{"formula": "trigonal Cu6HfZr2As6", "sg": "P-31m, No. 162", "xc": "SG4", "remark": "doubtful: it includes the strain energy of another functional's geometry", "enthalpy of mixing ΔH_mix from the P-3m1 end members Cu2HfAs2 and Cu2ZrAs2 [meV atom⁻¹]": 0.165}